Calculated properties

According to RPBE on rev-vdW-DF2 geometries, one Y atom on free-standing monolayer 1H-TaS2 with one S vacancy in the upper face (remark: not checked against measurements) has a through-layer migration barrier for an atom landing on the upper face, relative to its landing site of 3.41 eV and an activation energy for passing through the sheet from below, starting from the landing site of 3.27 eV.
According to r²SCAN+rVV10, a cubic ZrO2 (111) slab model (space group P-43m, 2 cation layers, no substrate) (before adsorption) (remark: not checked against measurements; the film left that phase as it relaxed, and what it became depends on the search) has an effective coordination number (ECN) in cation layer 1 from the surface, top and bottom averaged of 6.5.
According to RPBE, a single Ag adatom at a B-type step on Ag(111) has a relative energy of the lower-edge step site (terrace = 0) of -0.320 eV.
At the PBE0-D3(BJ) level, gaseous MgF shows a distance from the central Mg to the ligand F atom of 1.766 Å, an IAO atomic charge at the Mg center of 0.94 e and a central-atom Mg charge from Bader charge analysis of 0.92 e.
According to r²SCAN+rVV10, an unsupported (0001) slab of corundum-type α-Al2O3 (space group R-3c) containing 8 cation layers (indexing cell 4.8 Å × 4.8 Å × 13.0 Å, NH3 uptake of 1 per 20 Å² per side) (remark: not checked against measurements; sensitive to the arrangement of H) has a size of the vacuum-level shift from one face to the other of 0.00 eV and a ΔIP vs. bare film (bulk VBM reference, mean of both surfaces) of -3.92 eV.
At the DFT (r2SCAN) level, a Ga atom (bonded to 4 O; 3.44 Å from the defect) at an O vacancy (charge +2; the missing O was bonded to 1 In, 1 Ga and 2 Zn; nearest metals Zn at 1.9 Å, Ga at 2.4 Å, Zn at 2.5 Å, In at 2.6 Å and Ga at 3.4 Å) in glassy InGaZnO4 (remark: such values missed their lab check; a learned potential made the glass; includes a lasting rearrangement of the glass) shows a ⁷¹Ga quadrupole coupling constant (C_Q) of 11.8 MHz and an asymmetry ηQ of the quadrupole coupling tensor of 0.83.
At the transition-state theory on optB88-vdW//r²SCAN+rVV10 level, the reaction [C6H5S]* + Ru(EtCp)2 → EtCp* + [C6H5S]Ru(EtCp) (Ru(EtCp)2 = bis(ethylcyclopentadienyl)ruthenium) at a full inhibitor layer of benzenethiol (bound by PhSH → C6H5S* + ½ H2; 2.8 per nm²) on bare TiN(100) (1.78 nm² cell, gas at 10 Pa) (remark: not checked against measurements; from a constrained structure, not a true saddle; the constraint may raise the top; the products lie above the transition state; with estimated vibrations) shows a log10 of the net rate per site in s⁻¹ at 150 °C, for this reaction in the absence of competing ones of -27.3, a log10 of the net rate per site in s⁻¹ at 250 °C, for this reaction in the absence of competing ones of -21.5 and a log10 of the net rate per site in s⁻¹ at 350 °C, for this reaction in the absence of competing ones of -17.6.
At the LC-ωPBE-D3(BJ)/SMD//B3LYP-D4 level, the cleavage of the In–N bond by aqueous F⁻ in the In(OH)F(H2O)-NHIn(OH)2(H2O) cluster model of InN (with 3 extra explicit water molecules and 1 M etchant, route where the new group first attaches to the metal) (remark: this method missed its lab check; includes the metal's uptake of water; the metal may hold too few waters; forms with a further bridge, which can be much lower, were left out) shows a G(reactant complex) − G(separated reactants) at 25 °C of -4.4 kJ mol⁻¹, a ΔG of TS1 for In-F bond formation at 25 °C with respect to the separate reactants of 25.6 kJ mol⁻¹, a Gibbs free energy of the intermediate (bond intact, new non-water ligand on the metal) relative to the separated reactants at 25 °C of -11.6 kJ mol⁻¹, a relative free energy of TS2 at 25 °C (In-N cleavage, separated reactants taken as zero) of 55.0 kJ mol⁻¹ and a relative Gibbs energy of the post-reaction complex (25 °C, separated reactants as zero) of -13.9 kJ mol⁻¹.
At the rev-vdW-DF2 level, the reaction CH2C(O)CHNCHO* → OCHNCHCO* + CH2* on Cu(111) (remark: this method missed its lab check; the top lies below the separated reactants or products) shows a forward activation barrier from the adsorbed reactant of 1.38 eV.
According to RPBE//rev-vdW-DF2, the reaction cyclo[CH2CH2CH2CHCHCH]* → chd* + H* on Ru(10-15) (chd: 1,3-cyclohexadiene) (remark: not checked against measurements) has a ΔrE for separately adsorbed species of -0.31 eV.
At the r²SCAN with HSE06 band edges level, an Y atom occupying a B lattice site in zinc blende boron phosphide in F-43m (remark: not converged with the cell's size; less sure for a partly filled d or f shell) shows a trap level Et − Ev (+/2+) of 0.32 eV and a trap depth Ec − Et (+/2+) of 1.64 eV.
According to DFT (r2SCAN), LiTaO3 (lithium tantalate) in R3c (LiNbO3-type, (0001)[1-100] shear, other stress components relaxed) has a strain energy at 1.4% shear strain of 0.6 meV/atom, a strain energy at 3.5% shear strain of 3.8 meV/atom, a strain energy at 7% shear strain of 14.4 meV/atom, a strain energy at 10.5% shear strain of 30.1 meV/atom, a strain energy at 12.2% shear strain of 39.2 meV/atom and a strain energy at 14% shear strain of 48.7 meV/atom.